Calculated properties

r2SCAN+rVV10 gives single-layer NbOCl₂ with the NbOI₂-type structure (nonpolar phase at the polar phase's lattice constants, under +4% biaxial strain) (remark: not checked against measurements) an energy relative to the polar form of 353.06 meV per 8-atom cell.

r2SCAN+rVV10 predicts that an NbOI2-type monolayer of NbOI2 (at -2% strain along the metal-oxygen chain axis with the other axis held, in a form with no polar shift, on the polar form's lattice) (remark: not checked against measurements; it has no polar well) has an energy relative to the polar form of 0.0 meV per 8-atom cell.